Simulation summary

Crystal, Space group, Theory, Remark, Enthalpy of mixing ΔH_mix from the P4/mmm end members NiAu₂Zn₃ and NiPd₂Zn₃ [meV/atom]
NiPdAuZn₃, #139, r2SCAN, doubtful: the cell and its end members may not have kept one structure, -4.134
Ni2PdAu3Zn6, I4mm, LDA, doubtful: it includes the strain energy of another functional's geometry, 0.734